Computed values

Calculations on a defect pair of a carbon atom occupying an oxygen lattice site and an oxygen vacancy defect in baddeleyite (ZrO2) (charge -1, spin 1/2, on the O site with 4 Zr at a mean 2.21 Å and the O site with 3 Zr at a mean 2.09 Å, about C1 symmetry, nucleus: Zr with 6 O at 2.10 to 2.30 Å and 1 C at 2.19 Å, 6.19 Å from the atom with the most spin) with HSE06 (remark: hardly checked against measurements for such a metal; much of the isotropic part may be the PAW potential's error; the isotropic part is numerically unsure by about 3 MHz; the orbital term is left out, and may be large; the isotropic part lacks core polarization) yield an isotropic ⁹¹Zr hyperfine coupling a of -13.7 MHz.